Simulation summary

displacement of one H2O from aqueous [Al(H2O)6]³⁺ by Br⁻ to form [AlBr(H2O)5]²⁺ | r2SCAN-D4/SMD//B3LYP-D4 with no outer waters (remark: the same calculation in ωB97M-V/SMD missed its lab check; the method's mean absolute error on like measurements is 8.8 log units) | log K for binding at 25 °C 2.1
binding of CN⁻ to [Fe(CN)(H2O)5]⁺ in water to form [Fe(CN)2(H2O)4] and H2O, ligand, in any protonation state: cyanide | ωB97M-V/C-PCM//B3LYP-D4 with no outer waters (remark: the same calculation in ωB97M-V/SMD missed its lab check) | log K for binding at 25 °C 6.8
displacement of one H2O from [Ni(H2O)6]²⁺(aq) by C4H4NO2⁻(aq) to form [Ni(C4H4NO2)(H2O)5]⁺(aq), ligand, in any protonation state: succinimidate | ωB97M-V/SMD//B3LYP-D4 with no outer waters (remark: this method missed its lab check; the method's mean absolute error on like measurements is 8.1 log units) | log K for binding at 25 °C 10.8 | ΔG°_rxn(25 °C) -61.8 kJ/mol
aqueous complexation reaction [Co(H2O)6]³⁺ + C3H3N2⁻ = [Co(C3H4N2)(OH)(H2O)4]²⁺ + H2O, ligand, in any protonation state: pyrazole | PBE0-D3(BJ)/SMD//B3LYP-D4 with 12 explicit outer waters (remark: the same calculation in ωB97M-V/SMD missed its lab check; the method's mean absolute error on like measurements is 2.2 log units) | log K for binding at 25 °C 19.5
the aqueous equilibrium [Cu(H2O)4]⁺ + C6H5N3 ⇌ [Cu(C6H5N3)(H2O)2]⁺ + 2 H2O, ligand, in any protonation state: benzotriazole | ωB97M-V/SMD//B3LYP-D4 with 12 explicit outer waters (remark: this method missed its lab check; the method's mean absolute error on like measurements is 1.8 log units) | log K for binding at 25 °C 3.5 | ΔG°_rxn(25 °C) -19.8 kJ/mol
aqueous complex formation ([Co(H2O)6]^2+ + C2H4NO2^- = [Co(C2H4NO2)(H2O)4]^+ + 2 H2O), ligand, in any protonation state: acetohydroxamate | ωB97M-V/C-PCM//B3LYP-D4 with no outer waters (remark: the same calculation in ωB97M-V/SMD missed its lab check) | log K for binding at 25 °C 21.6
[Zn(NH3)4]²⁺ + NH3 = [Zn(NH3)5]²⁺ (aqueous) | ωB97M-V/SMD//B3LYP-D4 with 12 explicit outer waters plus a DLPNO-CCSD(T) correction found without them (remark: the same calculation in ωB97M-V/SMD missed its lab check; the method's mean absolute error on like measurements is 2.3 log units) | log K for binding at 25 °C -0.4
aqueous equilibrium [NbF6]⁻ + F⁻ ⇌ [NbF7]²⁻ | DLPNO-CCSD(T)/CBS//B3LYP-D4 plus ωB97M-V/SMD solvation with no outer waters (remark: the same calculation in ωB97M-V/SMD missed its lab check; the method's mean absolute error on like measurements is 9.5 log units) | log K for binding at 25 °C 7.8
displacement of one H2O from aqueous [Mn(H2O)6]³⁺ by Cl⁻ to form [MnCl(H2O)5]²⁺ | PBE0-D3(BJ)/SMD//B3LYP-D4 with 12 explicit outer waters (remark: the same calculation in ωB97M-V/SMD missed its lab check; the method's mean absolute error on like measurements is 2.2 log units) | log K for binding at 25 °C 0.9
aqueous equilibrium [HfF4(H2O)2] + F⁻ ⇌ [HfF5(H2O)2]⁻ | PBE0-D3(BJ)/SMD//B3LYP-D4 with no outer waters (remark: the same calculation in ωB97M-V/SMD missed its lab check; the method's mean absolute error on like measurements is 8.8 log units) | log K for binding at 25 °C 14.0
aqueous complexation reaction [Co(H2O)6]³⁺ + H3SiO4⁻ = [Co(H3SiO4)(H2O)5]²⁺ + H2O, ligand, in any protonation state: silicate | LC-ωPBE-D3(BJ)/SMD//B3LYP-D4 with no outer waters (remark: the same calculation in ωB97M-V/SMD missed its lab check; the method's mean absolute error on like measurements is 8.8 log units) | log K for binding at 25 °C 21.2
reaction [TiF4(H2O)2]⁻ + F⁻ ⇌ [TiF5(H2O)]²⁻ + H2O in aqueous solution | ωB97M-V/C-PCM//B3LYP-D4 with no outer waters (remark: the same calculation in ωB97M-V/SMD missed its lab check) | log K for binding at 25 °C 8.4
displacement of H2O from [Au(H2O)4]³⁺ by C2H3N3 to form [Au(C2H3N3)(H2O)3]³⁺ in aqueous solution, ligand, in any protonation state: 1,2,4-triazole | LC-ωPBE-D3(BJ)/SMD//B3LYP-D4 with no outer waters (remark: the same calculation in ωB97M-V/SMD missed its lab check; the method's mean absolute error on like measurements is 8.8 log units) | log K for binding at 25 °C 17.5
Cl⁻ coordination to aqueous [CoCl2(H2O)4] forming [CoCl3(H2O)3]⁻ with loss of H2O | ωB97M-V/C-PCM//B3LYP-D4 with no outer waters (remark: the same calculation in ωB97M-V/SMD missed its lab check) | log K for binding at 25 °C 2.2
reaction [Co(H2O)6]²⁺ + C4H4O4²⁻ ⇌ [Co(C4H4O4)(H2O)5] + H2O in aqueous solution, ligand, in any protonation state: succinate | ωB97M-V/SMD//B3LYP-D4 with no outer waters (remark: this method missed its lab check; the method's mean absolute error on like measurements is 8.1 log units) | log K for binding at 25 °C 13.0 | ΔG°_rxn(25 °C) -74.0 kJ/mol
aqueous complex formation ([Hg(H2O)6]^2+ + C2H4NO2^- = [Hg(C2H5NO2)(OH)]^+ + 5 H2O), ligand, in any protonation state: glycinate | r2SCAN-D4/SMD//B3LYP-D4 with no outer waters (remark: the same calculation in ωB97M-V/SMD missed its lab check; the method's mean absolute error on like measurements is 8.8 log units) | log K for binding at 25 °C 20.3
reaction of the [Cu(H2O)4]⁺ cation with the CO3²⁻ dianion in water to produce [Cu(CO3)(H2O)2]⁻ plus 2 H2O, ligand, in any protonation state: carbonate | LC-ωPBE-D3(BJ)/SMD//B3LYP-D4 with no outer waters (remark: the same calculation in ωB97M-V/SMD missed its lab check; the method's mean absolute error on like measurements is 8.8 log units) | log K for binding at 25 °C 13.2
the aqueous equilibrium [Pt(H2O)4]²⁺ + NH2OH ⇌ [Pt(NH2OH)(H2O)3]²⁺ + H2O, ligand, in any protonation state: hydroxylamine | ωB97M-V/SMD//B3LYP-D4 with 12 explicit outer waters plus a DLPNO-CCSD(T) correction found without them (remark: the same calculation in ωB97M-V/SMD missed its lab check; the method's mean absolute error on like measurements is 2.3 log units) | log K for binding at 25 °C 12.7
complex formation equilibrium NH2OH + [Mn(NH2OH)(H2O)5]²⁺ ⇌ [Mn(NH2OH)2(H2O)4]²⁺ + H2O in aqueous medium, ligand, in any protonation state: hydroxylamine | ωB97M-V/SMD//B3LYP-D4 with 12 explicit outer waters (remark: this method missed its lab check; the method's mean absolute error on like measurements is 1.8 log units) | log K for binding at 25 °C 1.2 | ΔG°_rxn(25 °C) -6.9 kJ/mol
aqueous complexation reaction [Ga(H2O)6]³⁺ + CH2N5⁻ = [Ga(CH3N5)(OH)(H2O)4]²⁺ + H2O, ligand, in any protonation state: 5-aminotetrazolate | ωB97M-V/SMD//B3LYP-D4 with no outer waters (remark: this method missed its lab check; the method's mean absolute error on like measurements is 8.1 log units) | log K for binding at 25 °C 14.8 | ΔG°_rxn(25 °C) -84.4 kJ/mol
formation of [Cd(C3H4N2)(H2O)5]²⁺ from [Cd(H2O)7]²⁺ and C3H4N2 with release of 2 H2O in aqueous solution, ligand, in any protonation state: pyrazole | ωB97M-V/SMD//B3LYP-D4 with no outer waters (remark: this method missed its lab check; the method's mean absolute error on like measurements is 8.1 log units) | log K for binding at 25 °C 2.3 | ΔG°_rxn(25 °C) -13.2 kJ/mol
solution-phase equilibrium SO4²⁻ + [Ca(H2O)9]²⁺ ⇌ [Ca(SO4)(H2O)5]⁰ + 4 H2O (solvent: water), ligand, in any protonation state: sulfate | PBE0-D3(BJ)/SMD//B3LYP-D4 with no outer waters (remark: the same calculation in ωB97M-V/SMD missed its lab check; the method's mean absolute error on like measurements is 8.8 log units) | log K for binding at 25 °C 13.3
displacement of H2O from [Fe(H2O)6]³⁺ by CH4N2S to form [Fe(CH4N2S)(H2O)5]³⁺ in aqueous solution, ligand, in any protonation state: thiourea | PBE0-D3(BJ)/SMD//B3LYP-D4 with no outer waters (remark: the same calculation in ωB97M-V/SMD missed its lab check; the method's mean absolute error on like measurements is 8.8 log units) | log K for binding at 25 °C 4.6
the aqueous equilibrium [Bi(H2O)8]³⁺ + NH2OH ⇌ [Bi(NH2OH)(H2O)7]³⁺ + H2O, ligand, in any protonation state: hydroxylamine | PBE0-D3(BJ)/SMD//B3LYP-D4 with no outer waters (remark: the same calculation in ωB97M-V/SMD missed its lab check; the method's mean absolute error on like measurements is 8.8 log units) | log K for binding at 25 °C 4.0
the aqueous equilibrium [Pd(H2O)4]²⁺ + C5H7O2⁻ ⇌ [Pd(C5H7O2)(H2O)2]⁺ + 2 H2O, ligand, in any protonation state: acetylacetonate | r2SCAN-D4/SMD//B3LYP-D4 with 12 explicit outer waters (remark: the same calculation in ωB97M-V/SMD missed its lab check; the method's mean absolute error on like measurements is 1.9 log units; a structure keeps a stray imaginary mode) | log K for binding at 25 °C 17.4
formation of [Mn(C2H7NO)(H2O)4]²⁺ from [Mn(H2O)6]²⁺ and C2H7NO with release of 2 H2O in aqueous solution, ligand, in any protonation state: ethanolamine | ωB97M-V/SMD//B3LYP-D4 with 12 explicit outer waters (remark: this method missed its lab check; the method's mean absolute error on like measurements is 1.8 log units; a structure keeps a stray imaginary mode) | log K for binding at 25 °C 3.0 | ΔG°_rxn(25 °C) -17.2 kJ/mol
displacement of H2O from [Fe(NH2OH)(H2O)5]³⁺ by NH2OH to form [Fe(NH2OH)2(H2O)4]³⁺ in aqueous solution, ligand, in any protonation state: hydroxylamine | LC-ωPBE-D3(BJ)/SMD//B3LYP-D4 with no outer waters (remark: the same calculation in ωB97M-V/SMD missed its lab check; the method's mean absolute error on like measurements is 8.8 log units) | log K for binding at 25 °C 7.1
[La(H2O)9]^3+ + C4H4O6^2- = [La(C4H4O6)(H2O)7]^+ + 2 H2O (aqueous), ligand, in any protonation state: L-tartrate | PBE0-D3(BJ)/SMD//B3LYP-D4 with no outer waters (remark: the same calculation in ωB97M-V/SMD missed its lab check; the method's mean absolute error on like measurements is 8.8 log units) | log K for binding at 25 °C 8.4
the aqueous equilibrium [Co(H2O)6]²⁺ + SO3²⁻ ⇌ [Co(SO3)(H2O)5] + H2O, ligand, in any protonation state: sulfite | ωB97M-V/SMD//B3LYP-D4 with 12 explicit outer waters (remark: this method missed its lab check; the method's mean absolute error on like measurements is 1.8 log units) | log K for binding at 25 °C 5.6 | ΔG°_rxn(25 °C) -31.8 kJ/mol
reaction [AgI2(H2O)]⁻ + I⁻ ⇌ [AgI3]²⁻ + H2O in aqueous solution | PBE0-D3(BJ)/SMD//B3LYP-D4 with 12 explicit outer waters (remark: the same calculation in ωB97M-V/SMD missed its lab check; the method's mean absolute error on like measurements is 2.2 log units) | log K for binding at 25 °C 0.3
displacement of one H2O from aqueous [Mo(H2O)6]³⁺ by F⁻ to form [MoF(H2O)5]²⁺ | ωB97M-V/C-PCM//B3LYP-D4 with no outer waters (remark: the same calculation in ωB97M-V/SMD missed its lab check) | log K for binding at 25 °C 27.3
F⁻ coordination to aqueous [FeF3(H2O)3] forming [FeF4(H2O)2]⁻ with loss of H2O | ωB97M-V/C-PCM//B3LYP-D4 with no outer waters (remark: the same calculation in ωB97M-V/SMD missed its lab check) | log K for binding at 25 °C 17.1